Calculated properties

amorphous Zr2Al2O7, reaction Al-O + NH3 → Al-NH2 + H-O of one molecule with one Al-O bond, at one 1.85 Å bond picked for a low transition state, with the attacked Al bonded to 5 O, and the leaving O to 1 Al and 3 Zr at angles of 91°, 101° and 110° to the bond, in the product by r2SCAN+rVV10 (remark: a learned potential made the glass; other bonds change too; the attacked bond doesn't fully break) → q_Bader(attacked Al) 2.51 e, Bader effective charge of the departing O atom -1.42 e, q_Bader(N of the molecule) -1.55 e, net atomic charge of the transferred H from Bader analysis 0.63 e
amorphous AlN, reaction Al-N + NH3 → Al-NH2 + H-N of one molecule with one Al-N bond, at one 2.06 Å bond picked as typical, with the attacked Al bonded to 4 N, and the leaving N to 5 Al at angles of 90°, 96°, 110° and 154° to the bond, before the molecule comes by r2SCAN+rVV10 (remark: a learned potential made the glass) → q_Bader(attacked Al) 2.39 e, Bader effective charge of the departing N atom -2.44 e
Al₂O₃ in the amorphous state, reaction Al-O + H2 → Al-H + H-O of one molecule with one Al-O bond, reactant state with the molecule at one representative scissile bond (1.83 Å), target Al centre bound to 5 O, leaving-group O bound to 3 Al at 98° and 107° to the scissile bond by r2SCAN+rVV10 (remark: a learned potential made the glass) → q_Bader(attacked Al) 2.50 e, Bader effective charge of the departing O atom -1.65 e, partial charge (Bader) on the attacking H of the molecule -0.07 e, net atomic charge of the transferred H from Bader analysis 0.01 e
HfAl₂O₅ in the amorphous state, reaction Al-O + NH3 → Al-NH2 + H-O of one molecule with one Al-O bond, at one 1.8 Å bond picked for a low transition state, with the attacked Al bonded to 4 O, and the leaving O to 3 Al at angles of 120° and 131° to the bond, before the molecule comes by r2SCAN+rVV10 (remark: a learned potential made the glass) → q_Bader(attacked Al) 2.50 e, Bader effective charge of the departing O atom -1.67 e